Simulation summary

formula, system, functional, remark, interstitial segregation energy from bulk RuAl at the lowest-energy segregation site (negative if exothermic) [eV]
hydrogen atom occupying an interstitial hole at the Σ3 (111)[1-10] symmetric tilt CSL boundary in CsCl-structure RuAl, solute concentration at the boundary of 1 atom/0.62 nm², PBEsol, not checked against measurements, -0.06
interstitial H at the coincidence interface of RuAl(110) with Ta-terminated WC-type TaN(0001), "solute coverage 1 atom per 1.51 nm², 6:10 coincidence cell, 24.7° rotation, TaN strained 1.6% and -0.5%", RPBE, "not checked against measurements; an idealized interface, with no sites tried inside the TaN", -0.41
boron interstitial at the coincident-site interface joining RuAl(110) to the Si-terminated 3C-SiC(111) face, "solute coverage 1 atom per 1.64 nm², 13:20 coincidence cell, 16.1° rotation, SiC strained 0.8% and -1.3%", r2SCAN, "not checked against measurements; an idealized interface, with no sites tried inside the SiC; the host has moments that may be an artifact", -1.40